| Crystal | System | Theory | Remark | Result |
|---|---|---|---|---|
| Hf in place of one Ru atom 0.8 Å below the stepped Ru(10-15) surface | - | rev-vdW-DF2 | this method missed its lab check on pure metals | reaction energy ΔE for host + Hf(s) → Hf-substituted host + Ru(s) -1.82 eV; E_seg (vs. equivalent site 3.9 Å deep, negative when this site is preferred) -0.91 eV |
| Si-terminated NiSi₂(111) surface with one Si atom at 4.6 Å depth replaced by B | - | r2SCAN+rVV10 on rescaled rev-vdW-DF2 geometries | the same calculation in rev-vdW-DF2 missed its lab check on pure metals | substitutional incorporation energy (B source: gaseous BH₃ minus 3/2 H₂, Si sink: crystalline Si) 0.46 eV |
| hexagonal MoSi₂(10-11) surface (Si-terminated) containing one Ta-on-Mo point defect at a depth of 2.4 Å | - | rev-vdW-DF2 | this method missed its lab check on pure metals | reaction energy ΔE for host + Ta(s) → Ta-substituted host + Mo(s) 0.28 eV; E_seg (vs. equivalent site 4.6 Å deep, negative when this site is preferred) 0.20 eV |
| Al-terminated RuAl(100) surface with one Al atom at 5.8 Å depth replaced by Mo | - | RPBE on rescaled rev-vdW-DF2 geometries | the same calculation in rev-vdW-DF2 missed its lab check on pure metals | reaction energy ΔE for host + Mo(s) → Mo-substituted host + Al(s) 0.58 eV |
| Ga in place of one Ir atom in the top plane of the Ir(111) surface | - | RPBE on rescaled rev-vdW-DF2 geometries | the same calculation in rev-vdW-DF2 missed its lab check on pure metals | substitutional incorporation energy (Ga source: gaseous GaH₃ minus 3/2 H₂, Ir sink: crystalline Ir) -2.32 eV; E_seg (vs. equivalent site 4.4 Å deep, negative when this site is preferred) -1.01 eV |
| F_Si in WSi₂(112) (tetragonal phase, Si termination, depth 0.5 Å) | F relaxes off the site | BEEF-vdW on rescaled rev-vdW-DF2 geometries | the same calculation in rev-vdW-DF2 missed its lab check on pure metals; a whole plane shifted sideways, so it may depend on the slab's size; metastable, as the impurity lies lower away from the site | E_f(F_Si) vs. HF(g) − 0.5 H₂(g) and solid Si -0.10 eV; E_seg (vs. equivalent site 4.4 Å deep, negative when this site is preferred) -3.65 eV |
| Nb-doped W(110) (one substitutional dopant, site 4.4 Å below the surface) | - | rev-vdW-DF2 | this method missed its lab check on pure metals | reaction energy ΔE for host + Nb(s) → Nb-substituted host + W(s) -0.39 eV |
| Ta-doped Mo(100) (one substitutional dopant, site 1.4 Å below the surface) | - | BEEF-vdW on rescaled rev-vdW-DF2 geometries | the same calculation in rev-vdW-DF2 missed its lab check on pure metals | reaction energy ΔE for host + Ta(s) → Ta-substituted host + Mo(s) -0.31 eV; E_seg (vs. equivalent site 4.6 Å deep, negative when this site is preferred) 0.03 eV |
| Al in place of one Zr atom 4.6 Å below the Si-terminated ZrSi2(021) surface | axes c < a < b | rev-vdW-DF2 | this method missed its lab check on pure metals; metastable, as a structure with a displaced host atom lies lower | reaction energy ΔE for host + Al(s) → Al-substituted host + Zr(s) 3.82 eV |
| substitutional O at a lattice site 4.5 Å below the stepped Rh(211) surface | O relaxes off the site | rev-vdW-DF2 | this method missed its lab check on pure metals | E_f(O_Rh) referenced to H₂O(g) − H₂(g) and solid Rh 3.61 eV |
| As_Rh in RhSi(011) (structure type MnP, Si termination, depth 3.3 Å) | axes b < a < c | RPBE on rescaled rev-vdW-DF2 geometries | the same calculation in rev-vdW-DF2 missed its lab check on pure metals; a whole plane shifted sideways, so it may depend on the slab's size | substitutional incorporation energy (As source: gaseous AsH₃ minus 3/2 H₂, Rh sink: crystalline Rh) 2.66 eV |
| substitutional Sb atom in the top layer of Al(111) | - | BEEF-vdW on rescaled rev-vdW-DF2 geometries | the same calculation in rev-vdW-DF2 missed its lab check on pure metals | substitutional incorporation energy (Sb source: gaseous SbH₃ minus 3/2 H₂, Al sink: crystalline Al) -1.28 eV; E_seg (vs. equivalent site 4.7 Å deep, negative when this site is preferred) -1.14 eV |
| F-doped Cu(100) (one substitutional dopant, site 1.8 Å below the surface) | - | rev-vdW-DF2 | this method missed its lab check on pure metals; metastable, as the impurity lies over 1 eV lower away from the site | E_f(F_Cu) vs. HF(g) − 0.5 H₂(g) and solid Cu 1.81 eV; E_seg (vs. equivalent site 5.4 Å deep, negative when this site is preferred) -0.03 eV |
| Sb_Al in IrAl(110) (Al/Ir-terminated, site depth 4.4 Å) | - | r2SCAN+rVV10 on rescaled rev-vdW-DF2 geometries | the same calculation in rev-vdW-DF2 missed its lab check on pure metals | substitutional incorporation energy (Sb source: gaseous SbH₃ minus 3/2 H₂, Al sink: crystalline Al) 2.65 eV |
| Si-terminated CoSi₂(111) surface with one Si atom at 4.5 Å depth replaced by Ru | - | r2SCAN+rVV10 on rescaled rev-vdW-DF2 geometries | the same calculation in rev-vdW-DF2 missed its lab check on pure metals; the thin clean slab is slightly more stable with its upper planes slid | reaction energy ΔE for host + Ru(s) → Ru-substituted host + Si(s) 0.42 eV; E_seg (vs. equivalent site 6.1 Å deep, negative when this site is preferred) -0.01 eV |
| Si-doped Nb(110) (one substitutional dopant, site 2.2 Å below the surface) | - | r2SCAN+rVV10 on rescaled rev-vdW-DF2 geometries | the same calculation in rev-vdW-DF2 missed its lab check on pure metals | reaction energy ΔE for host + Si(s) → Si-substituted host + Nb(s) -0.92 eV; E_seg (vs. equivalent site 4.6 Å deep, negative when this site is preferred) 0.33 eV |